{"compound": "beta-silicon nitride", "space_group": "P6₃/m", "system": "vanadium incorporated on the Si sublattice, charge 0, spin 1/2, about Cs symmetry, nucleus: N with 2 Si at 1.72 Å and 1 V at 1.87 Å, 1.87 Å from the atom with the most spin", "method": "r2SCAN on HSE06 geometries", "remark": "in a test radical the isotropic part was over 25% off the all-electron value", "¹⁴N isotropic hyperfine coupling constant [MHz]": -2.54, "¹⁴N dipolar HFCC A_dip (A∥ = A_iso + 2A_dip) [MHz]": 1.82}
{"compound": "reaction Al(CH₃)₂Cl* → Al(CH₃)Cl* + CH₃* on the Al/Sc termination of Al₃Sc(111) precovered by Cp at 3.0 per nm²", "system": "surface cell area 2.03 nm²", "method": "RPBE//rev-vdW-DF2", "remark": "the surface itself rearranges; may include a further rebuilding of the surface; any barrier to entering the layer is left out", "transition-state energy referenced to the vapour-phase reactant [eV]": 1.50}
{"compound": "α-cristobalite SiO2(101) with 4.9 single silanols per nm²", "system": "reaction Zr-O-H* + LaCp3 → Zr-O-La(C5H5)2* + CpH (next cycle's ligand exchange; following O-H* + ZrCl4 → O-ZrCl3* + HCl and then O-ZrCl3* + H2O → O-ZrCl2(OH)* + HCl and then O-ZrCl2(OH)* + H2O → O-ZrCl(OH)2* + HCl and then O-ZrCl(OH)2* + H2O → O-Zr(OH)3* + HCl; the grafted Zr is bonded to one O and one OH of the surface), 1.63 nm² cell", "method": "transition-state theory on HSE06-D3(BJ)//r2SCAN+rVV10", "remark": "r2SCAN+rVV10 missed its lab check on barriers; the products lie above the transition state", "log10(kf/s⁻¹) at 100 °C starting from the adsorbed pre-reaction complex": 4.4, "log10(kf/s⁻¹) at 200 °C starting from the adsorbed pre-reaction complex": 6.2, "log10(kf/s⁻¹) at 300 °C starting from the adsorbed pre-reaction complex": 7.4, "log10(kf/s⁻¹) at 400 °C starting from the adsorbed pre-reaction complex": 8.2}
{"compound": "single Zr adatom on the W(100) surface", "method": "transition-state theory on RPBE with r2SCAN+rVV10's prefactor", "remark": "the same calculation in r2SCAN+rVV10 missed its lab check on barriers", "k_hop,2 per path, second-easiest direction (T = 25 °C) [s⁻¹]": 4.7e-10, "k_hop,2 per path, second-easiest direction (T = 100 °C) [s⁻¹]": 1.1e-05, "k_hop,2 per path, second-easiest direction (T = 250 °C) [s⁻¹]": 1.1, "k_hop,2 per path, second-easiest direction (T = 400 °C) [s⁻¹]": 670}